{"formula": "gaseous Co2(CO)8", "case": "name: dicobalt octacarbonyl", "xc": "ωB97M-V//ωB97X-D3(BJ)", "remark": "spin-contaminated", "Co 3d share of the extra electron's orbital in the relaxed anion [%]": 62, "C 2s share of the extra electron's orbital in the relaxed anion [%]": 17, "C 2p share of the extra electron's orbital in the relaxed anion [%]": 12, "O 2p share of the extra electron's orbital in the relaxed anion [%]": 6, "root-mean-square radius of the extra electron's orbital in the relaxed anion [Å]": 1.7}